Q: What does r2SCAN+U give for PdTiO2 (space group #63) (remark: the magnetic order is undecided)?
A: The largest atom-resolved magnetic moment is 0.37 μB, the saturation magnetisation μ_0M_s is 0.08 T, the magnitude of the spin polarisation of the Fermi-level density of states is 40 % and the min(E_non-FM) − EFM is 0.0 meV per magnetic atom.

Task: estimate the DFT-r2SCAN result for Y4B (space group #63).
Answer: largest atom-resolved magnetic moment 0.05 μB, saturation magnetisation μ_0M_s 0.00 T, magnitude of the spin polarisation of the Fermi-level density of states 0.00 % and min(E_non-FM) − EFM -26 meV per magnetic atom

Q: What does DFT-r2SCAN give for Co2TiSi (space group #194)?
A: The largest atom-resolved magnetic moment is 1.03 μB, the saturation magnetisation μ_0M_s is 0.00 T, the magnitude of the spin polarisation of the Fermi-level density of states is 0.00 % and the min(E_non-FM) − EFM is -14 meV per magnetic atom.
In experiments on Co2TiSi (phase not stated), the saturation moment per atom is 0.49 μB (at 4.2 or 5 K).

Task: estimate the r2SCAN+rVV10 result for BaWC2 (space group P1) (remark: the magnetic order is undecided).
Answer: largest atom-resolved magnetic moment 0.12 μB, saturation magnetisation μ_0M_s 0.01 T and magnitude of the spin polarisation of the Fermi-level density of states 1 %

Task: estimate the DFT-r2SCAN result for NbFeSn (space group #216).
Answer: largest atom-resolved magnetic moment 1.79 μB, saturation magnetisation μ_0M_s 0.21 T, magnitude of the spin polarisation of the Fermi-level density of states 100 % and min(E_non-FM) − EFM 13 meV per magnetic atom

Q: What does DFT-r2SCAN give for Zr3Cu5 (space group #42) (remark: the magnetic order is undecided)?
A: The largest atom-resolved magnetic moment is 0.11 μB, the saturation magnetisation μ_0M_s is 0.02 T and the magnitude of the spin polarisation of the Fermi-level density of states is 2 %.

Task: estimate the r2SCAN+rVV10 result for AuCrSnTe5 (space group #10).
Answer: largest atom-resolved magnetic moment 3.17 μB, saturation magnetisation μ_0M_s 0.00 T, magnitude of the spin polarisation of the Fermi-level density of states 0.00 % and min(E_non-FM) − EFM -44 meV per magnetic atom

Q: What does r2SCAN+U give for NaFe3Pd2O9 (space group #167)?
A: The largest atom-resolved magnetic moment is 3.73 μB, the saturation magnetisation μ_0M_s is 0.00 T and the min(E_non-FM) − EFM is -237 meV per magnetic atom.

Task: estimate the r2SCAN+U+rVV10 result for Ni3Mo5Cl24 (space group P-31m) (remark: the magnetic order is undecided).
Answer: largest atom-resolved magnetic moment 2.06 μB, saturation magnetisation μ_0M_s 0.18 T and min(E_non-FM) − EFM -60 meV per magnetic atom

Q: What does DFT-r2SCAN give for Rb3IrO4 (space group I4/mmm) (remark: the magnetic order is undecided)?
A: The largest atom-resolved magnetic moment is 0.67 μB, the saturation magnetisation μ_0M_s is 0.00 T and the min(E_non-FM) − EFM is -1 meV per magnetic atom.

Task: estimate the DFT-r2SCAN result for BaV2Sb2 (space group #11) (remark: the magnetic order is undecided).
Answer: largest atom-resolved magnetic moment 1.67 μB, saturation magnetisation μ_0M_s 0.07 T and magnitude of the spin polarisation of the Fermi-level density of states 58 %

Task: estimate the DFT-r2SCAN result for GdV (space group #164) (remark: the magnetic order is undecided).
Answer: largest atom-resolved magnetic moment 7.58 μB, saturation magnetisation μ_0M_s 1.85 T, magnitude of the spin polarisation of the Fermi-level density of states 5 % and min(E_non-FM) − EFM 1 meV per magnetic atom

Q: What does r2SCAN+rVV10 give for YAgTa2Te6 (space group #2) (remark: the magnetic order is undecided)?
A: The largest atom-resolved magnetic moment is 0.24 μB, the saturation magnetisation μ_0M_s is 0.00 T, the magnitude of the spin polarisation of the Fermi-level density of states is 0.00 % and the min(E_non-FM) − EFM is -3 meV per magnetic atom.

Task: estimate the DFT-r2SCAN result for Fe2Ga2Ge3 (space group #139).
Answer: largest atom-resolved magnetic moment 2.43 μB, saturation magnetisation μ_0M_s 0.00 T, magnitude of the spin polarisation of the Fermi-level density of states 0.00 % and min(E_non-FM) − EFM -114 meV per magnetic atom

Q: What does DFT-r2SCAN give for SrMn2GaGe (space group #107)?
A: The largest atom-resolved magnetic moment is 3.90 μB, the saturation magnetisation μ_0M_s is 0.00 T, the magnitude of the spin polarisation of the Fermi-level density of states is 0.00 % and the min(E_non-FM) − EFM is -148 meV per magnetic atom.

Task: estimate the r2SCAN+U result for HoCr2O5 (space group #2) (remark: 4f moments left out).
Answer: largest atom-resolved magnetic moment 2.44 μB

Q: What does r2SCAN+rVV10 give for FeIn2SiSe6 (space group #5)?
A: The largest atom-resolved magnetic moment is 3.33 μB, the saturation magnetisation μ_0M_s is 0.00 T and the min(E_non-FM) − EFM is -11 meV per magnetic atom.

Q: What does DFT-r2SCAN give for BaCrMoTe4 (space group #2) (remark: the magnetic order is undecided)?
A: The largest atom-resolved magnetic moment is 3.57 μB, the saturation magnetisation μ_0M_s is 0.19 T, the magnitude of the spin polarisation of the Fermi-level density of states is 59 % and the min(E_non-FM) − EFM is 0.0 meV per magnetic atom.

Task: estimate the r2SCAN+U result for Mg3Mn2O5 (space group #166).
Answer: largest atom-resolved magnetic moment 4.22 μB and min(E_non-FM) − EFM -69 meV per magnetic atom

Q: What does DFT-r2SCAN give for TiV2Si (space group #216)?
A: The largest atom-resolved magnetic moment is 1.66 μB, the saturation magnetisation μ_0M_s is 0.00 T and the magnitude of the spin polarisation of the Fermi-level density of states is 50 %.

Q: What does r2SCAN+rVV10 give for NiAu4S3 (space group #1)?
A: The largest atom-resolved magnetic moment is 1.07 μB, the saturation magnetisation μ_0M_s is 0.00 T, the magnitude of the spin polarisation of the Fermi-level density of states is 0.00 % and the min(E_non-FM) − EFM is -16 meV per magnetic atom.

Task: estimate the r2SCAN+rVV10 result for Al2TiS4 (space group #160) (remark: the magnetic order is undecided).
Answer: largest atom-resolved magnetic moment 0.83 μB, saturation magnetisation μ_0M_s 0.11 T, magnitude of the spin polarisation of the Fermi-level density of states 43 % and min(E_non-FM) − EFM 0.0 meV per magnetic atom

Q: What does DFT-r2SCAN give for U2FeIr3 (space group #194)?
A: The largest atom-resolved magnetic moment is 3.07 μB, the saturation magnetisation μ_0M_s is 0.12 T, the magnitude of the spin polarisation of the Fermi-level density of states is 57 % and the min(E_non-FM) − EFM is -64 meV per magnetic atom.

Q: What does DFT-r2SCAN give for U2TiC2 (space group #12) (remark: the magnetic order is undecided)?
A: The largest atom-resolved magnetic moment is 0.10 μB, the saturation magnetisation μ_0M_s is 0.01 T, the magnitude of the spin polarisation of the Fermi-level density of states is 4 % and the min(E_non-FM) − EFM is 0.0 meV per magnetic atom.

Task: estimate the DFT-r2SCAN result for YMnFeO4 (space group #10).
Answer: largest atom-resolved magnetic moment 3.82 μB, saturation magnetisation μ_0M_s 0.00 T and min(E_non-FM) − EFM -192 meV per magnetic atom

Task: estimate the r2SCAN+U+rVV10 result for ZnNiSb2O5 (space group P1).
Answer: largest atom-resolved magnetic moment 1.70 μB, saturation magnetisation μ_0M_s 0.00 T and min(E_non-FM) − EFM -5 meV per magnetic atom

Task: estimate the DFT-r2SCAN result for Ba4PtIr2O12 (space group C2/m) (remark: the magnetic order is undecided).
Answer: largest atom-resolved magnetic moment 0.96 μB and saturation magnetisation μ_0M_s 0.00 T

Task: estimate the DFT-r2SCAN result for NaCaGd2Y3O5Br2Cl4 (space group #8).
Answer: largest atom-resolved magnetic moment 6.89 μB, saturation magnetisation μ_0M_s 0.00 T and min(E_non-FM) − EFM -33 meV per magnetic atom

Q: What does r2SCAN+U give for SrTi3O4 (space group #37)?
A: The largest atom-resolved magnetic moment is 0.87 μB, the saturation magnetisation μ_0M_s is 0.00 T and the min(E_non-FM) − EFM is -63 meV per magnetic atom.

Task: estimate the DFT-r2SCAN result for Mn22CoB6 (space group Fm-3m).
Answer: largest atom-resolved magnetic moment 3.56 μB, saturation magnetisation μ_0M_s 0.30 T, magnitude of the spin polarisation of the Fermi-level density of states 29 % and min(E_non-FM) − EFM -224.7 meV per magnetic atom

Task: estimate the DFT-r2SCAN result for Ga2RuO5 (space group #10).
Answer: largest atom-resolved magnetic moment 1.14 μB and saturation magnetisation μ_0M_s 0.00 T

Task: estimate the DFT-r2SCAN result for Nb2MnAl5 (space group P-4m2).
Answer: largest atom-resolved magnetic moment 3.72 μB, saturation magnetisation μ_0M_s 0.00 T, magnitude of the spin polarisation of the Fermi-level density of states 0.00 % and min(E_non-FM) − EFM -8 meV per magnetic atom